When orthorhombic HfSr2O4 (Pbam, orthorhombic) is calculated with DFT-PBEsol, the frequency of the lowest Γ-point optical mode (negative values denote imaginary frequencies) is 59.94 cm⁻¹.

We ran DFT-r2SCAN on tetragonal FeLaSi3 (I4mm, tetragonal) and found that its frequency of the lowest Γ-point optical mode (negative values denote imaginary frequencies) is 145.9 cm⁻¹.

We ran DFT-r2SCAN on orthorhombic V2TaC2 (Immm, orthorhombic) and found that its frequency of the lowest Γ-point optical mode (negative values denote imaginary frequencies) is 144.0 cm⁻¹.

When monoclinic PtHgCl6 (C2/m, monoclinic) (+3% strain applied along the [001] axis) is calculated with HSE06+D3, the frequency of the lowest Γ-point optical mode (negative values denote imaginary frequencies) is 21.53 cm⁻¹.

When trigonal Pd2YBaP2 (P-3m1, trigonal) is calculated with PET-OMat-S (machine-learned potential), the frequency of the lowest Γ-point optical mode (negative values denote imaginary frequencies) is 71.03 cm⁻¹.

We ran DFT-HSE06 on trigonal MoCaAsO6 (P312, trigonal) (cell parameters taken from BaMoAsO6) and found that its frequency of the lowest Γ-point optical mode (negative values denote imaginary frequencies) is -69.68 cm⁻¹.

When δ-tungsten mononitride (P-6m2, hexagonal) (strained +0.75% in shear between [0001] and [1-100]) is calculated with PET-OMat-S (machine-learned potential), the frequency of the lowest Γ-point optical mode (negative values denote imaginary frequencies) is 323.0 cm⁻¹.

When tetragonal PtMoTiHf (P4mm, tetragonal) is calculated with DFT-PBEsol, the frequency of the lowest Γ-point optical mode (negative values denote imaginary frequencies) is 105.2 cm⁻¹.

When rhombohedral lanthanum fluoride selenide (R-3m, rhombohedral) is calculated with PET-MAD-S 1.6 (machine-learned potential), the frequency of the lowest Γ-point optical mode (negative values denote imaginary frequencies) is 32.33 cm⁻¹.

When Sc2AlHg (Fm-3m) (on the lattice of Sc2AlIn) is calculated with DFT-r2SCAN, the frequency of the lowest Γ-point optical mode (negative values denote imaginary frequencies) is 107.8 cm⁻¹.

When monoclinic Cu2SiS3 (+3.6% strain applied along the [001] axis) is calculated with DFT-r2SCAN, the frequency of the lowest Γ-point optical mode (negative values denote imaginary frequencies) is 73.14 cm⁻¹.

We ran DFT-r2SCAN on cubic calcium metasilicate perovskite (biaxially strained by +3% in the (110) plane) and found that its frequency of the lowest Γ-point optical mode (negative values denote imaginary frequencies) is 173.5 cm⁻¹, its average high-frequency dielectric constant is 3.582 and its orientationally averaged refractive index in the long-wavelength limit is 1.893. Experiment gives unstrained CaSiO3 (β, wollastonite, P-1) a refractive index of 1.61.

We ran PET-OMat-S (machine-learned potential) on rhombohedral Al2Zn3O6 (R3m, rhombohedral) and found that its frequency of the lowest Γ-point optical mode (negative values denote imaginary frequencies) is 60.26 cm⁻¹, its average lattice thermal conductivity at 300 K is 11.04 W/m·K, its κL perpendicular to c at 300 K is 12.32 W/m·K, its lattice thermal conductivity parallel to c (300 K) is 8.470 W/m·K and its Tr(κL)/3 at 300 K with zero isotopic mass variance is 11.46 W/m·K.

When rhombohedral Cu2RhBa (R-3m, rhombohedral) is calculated with DFT-PBEsol, the frequency of the lowest Γ-point optical mode (negative values denote imaginary frequencies) is 50.42 cm⁻¹, the phonon-limited basal-plane resistivity at 300 K is 12.53 micro-ohm cm, the phonon-limited electrical resistivity ρc at 300 K is 48.34 micro-ohm cm, the dimensionless electron–phonon coupling λel-ph is 0.246 and the electron mean free path at 300 K is 10.64 nm.

When tetragonal AlGaBaSe4 (P4/nbm, tetragonal) (biaxially strained by -1.5% in the (001) plane) is calculated with DFT-HSE06, the frequency of the lowest Γ-point optical mode (negative values denote imaginary frequencies) is 34.82 cm⁻¹.

When ZrTe2 (R-3m) (-2.4% uniaxial strain along [11-20]) is calculated with rVV10, the frequency of the lowest Γ-point optical mode (negative values denote imaginary frequencies) is 93.45 cm⁻¹.

We ran HSE12s on B20 nickel monosilicide and found that its frequency of the lowest Γ-point optical mode (negative values denote imaginary frequencies) is 107.5 cm⁻¹.

When cubic ZnNiMg2 (Fm-3m, cubic) is calculated with DFT (LDA), the frequency of the lowest Γ-point optical mode (negative values denote imaginary frequencies) is 104.2 cm⁻¹.

When orthorhombic AlIn3P3As (Amm2, orthorhombic) (biaxially strained by -2.4% in the (010) plane) is calculated with DFT-PBEsol, the frequency of the lowest Γ-point optical mode (negative values denote imaginary frequencies) is 45.79 cm⁻¹.

We ran PET-MAD-S 1.6 (machine-learned potential) on tetragonal SnGe3Te8 (P-4, tetragonal) (remark: doubtful: it relaxed to a cell whose proportions differ from the given one's by over 8%) and found that its frequency of the lowest Γ-point optical mode (negative values denote imaginary frequencies) is 29.31 cm⁻¹.

We ran DFT-PBEsol on cubic Cu3SbS4 (P-43m, cubic) and found that its frequency of the lowest Γ-point optical mode (negative values denote imaginary frequencies) is 73.60 cm⁻¹.

We ran GFN1-xTB (tight binding) on tetragonal Pb5SSe3Te (I4mm, tetragonal) (-0.75% strain applied along the [001] axis) and found that its frequency of the lowest Γ-point optical mode (negative values denote imaginary frequencies) is -74.38 cm⁻¹.

We ran DFT-r2SCAN on monoclinic GaSb4As5 (Cm, monoclinic) and found that its frequency of the lowest Γ-point optical mode (negative values denote imaginary frequencies) is 16.86 cm⁻¹.

When cubic CdSr2H6 (Fm-3m, cubic) (cell parameters taken from Ba2CdH6) is calculated with DFT-PBEsol, the frequency of the lowest Γ-point optical mode (negative values denote imaginary frequencies) is -420.0 cm⁻¹ and the birefringence (ne − no) is 0.000.

When tetragonal ZnAu3Ag2 (P4/mmm, tetragonal) (cell parameters taken from Ag2Pd3Zn) is calculated with DFT-HSE06, the frequency of the lowest Γ-point optical mode (negative values denote imaginary frequencies) is 69.32 cm⁻¹.

When trigonal Sn3SSe3Te2 (P3m1, trigonal) (cell parameters taken from Zr3SSe3Te2) is calculated with rVV10, the frequency of the lowest Γ-point optical mode (negative values denote imaginary frequencies) is 19.68 cm⁻¹.

We ran DFT-r2SCAN on orthorhombic PbGe2S2Se (Cmc2_1, orthorhombic) (cell parameters taken from PbSn2S2Se) and found that its frequency of the lowest Γ-point optical mode (negative values denote imaginary frequencies) is 27.14 cm⁻¹.

We ran PET-OMAD-S (machine-learned potential) on trigonal AlInSrGe2 (P3m1, trigonal) and found that its frequency of the lowest Γ-point optical mode (negative values denote imaginary frequencies) is 64.01 cm⁻¹.

We ran PET-OMAD-S (machine-learned potential) on orthorhombic Cd2STe (Pmn2_1, orthorhombic) and found that its frequency of the lowest Γ-point optical mode (negative values denote imaginary frequencies) is 29.90 cm⁻¹.

We ran HISS on monoclinic TlSbF4 (C2, monoclinic) (+2% (001) biaxial strain, out-of-plane dimension fixed) and found that its frequency of the lowest Γ-point optical mode (negative values denote imaginary frequencies) is 35.39 cm⁻¹.

When cubic SnCoLa3 (Pm-3m, cubic) (biaxially strained by -0.8% in the (111) plane) is calculated with DFT-r2SCAN, the frequency of the lowest Γ-point optical mode (negative values denote imaginary frequencies) is 60.58 cm⁻¹.

When Ga2Te5 (I4/m) (+2.25% uniaxial strain along [100]) is calculated with DFT-r2SCAN, the frequency of the lowest Γ-point optical mode (negative values denote imaginary frequencies) is 64.96 cm⁻¹.